compound & case & theory & remark & core-level Zr 3d5/2 binding energy (from the vacuum level of the adsorbate-free surface, calibrated to one measured line) [eV] \\
\hline
hydroxylated monoclinic ZrO2 (-111) facet with 4.5 μ-OH groups per nm² & surface Zr atom (bonded to 6 O, and to O of the adsorbate; 1.6 Å below the adsorbate-free surface's top heavy atom) beside intact adsorbed butanal, adsorption density 0.75 nm⁻² & HSE06 ΔSCF on r²SCAN+rVV10 geometries & its lab check passed, but had no case like this; its calibration, in a metal, may not carry over; a bond of the surface opens; less sure for a transition metal in a compound & 186.06 \\